Calculated properties

Formula; Symmetry; Method; Bulk modulus K [GPa]
K4Ag3SnF14; R-3m; DFT (r2SCAN); 37
HfPtCu; Pnma, No. 62; DFT (r2SCAN); 177